We ran optB86b-vdW on r2SCAN geometries on dissolved Mo in NiAl in Pm-3m (rich limits set by the pure elements or spontaneous vacancies, ignoring other compounds) (remark: the same calculation in r2SCAN missed its lab check; this route is in doubt) and found that its activation energy for Ni-vacancy-mediated diffusion at equilibrium under Ni-rich conditions, referenced to the most stable site is 4.39 eV and its equilibrium Ea for Ni-vacancy-assisted diffusion from the ground-state site, Al-rich is 2.40 eV.
When CH3CHO surface species on a CoSi2(111) slab with silicon termination is calculated with RPBE//rev-vdW-DF2 (remark: the same calculation in rev-vdW-DF2 missed its lab check), the energy of adsorption (negative = exothermic) is -0.19 eV and the formation energy referenced to gas-phase CH4, H2O and H2 is 2.52 eV.
When the reaction P(SiH3)3(g) → P(SiH3)2* + SiH3* (dissociative adsorption) at two bonded surface atoms (bare Si and bare Si) on Si(110) with H termination away from the reaction site (1.25 nm² surface cell) is calculated with HSE06-D3(BJ)//r2SCAN+rVV10 with a CCSD(T) cluster correction (remark: not checked against measurements), the adsorption energy before reaction, E(adsorbed) − E(separated) is -1.30 eV and the reaction energy relative to the separated reactants is -2.39 eV.
When GaAs (F-43m) with Si replacing 3.7% of the As atoms (8.1×10²⁰ cm⁻³) (regularly spaced neutral dopants, constrained to the pristine r2SCAN cell, no SO coupling) is calculated with LAK on r2SCAN geometries (remark: not checked against measurements), the ΔE_VBM (doped minus undoped, host cores aligned) is 0.131 eV, the spectral weight PKm(k) of the valence band edge state is 94 %, the Si share of the VB edge is 5.3 %, the host-core-aligned shift of the conduction band minimum (CBM) with doping is 0.079 eV, the retained spectral weight at the conduction band minimum (CBM) is 93 % and the proportion of the CBM wavefunction residing on Si is 0.4 %.
We ran ωB97M-V//ωB97X-D3(BJ) on the gas-phase dissociation SiMe2(iPr)⁺ → SiMe(iPr) + CH3⁺ (remark: not checked against measurements) and found that its reaction energy for dissociation at 0 K is 6.40 eV.
We ran ωB97M-V//PBE0-D3(BJ) on the gas-phase reaction As(tBu)Cl2 → AsCl2 + tBu and found that its BDE_298 is 240.2 kJ/mol, its Gibbs energy change on reaction at 298 K and 1 bar is 180 kJ/mol, its Gibbs energy change on reaction at 500 K and 1 bar is 140 kJ/mol and its Gibbs energy change on reaction at 700 K and 1 bar is 100 kJ/mol.
When the gas-phase ion-pair formation e⁻ + YEtCl2 → YEtCl⁺ (rearranged) + Cl⁻ + e⁻ is calculated with B2GP-PLYP-D3(BJ)//ωB97X-D3(BJ) (remark: not checked against measurements), the thermodynamic energy threshold E_thr at 0 K is 7.76 eV.
We ran r2SCAN ΔSCF on r2SCAN+rVV10 geometries on a Si atom (in C3H9Si; bonded to 3 C, and to O of the surface) of the adsorbed product of the step SiMe3(NMe2) → SiMe3* + NMe2* on clean monoclinic HfO2(-111) slab (surface coverage 0.76 nm⁻²) (remark: not checked against measurements; the product may have lower forms) and found that its Si 2p3/2 core-level shift (CLS) referenced to Si with one N and 3 C neighbors in the free SiMe3(NMe2) molecule is 0.22 eV, its initial-state part of the Si 2p3/2 shift (relative to Si bonded to N and 3 C in gaseous SiMe3(NMe2)) is 1.15 eV and its final-state (screening) part of the Si 2p3/2 shift (relative to Si bonded to N and 3 C in gaseous SiMe3(NMe2)) is -0.93 eV.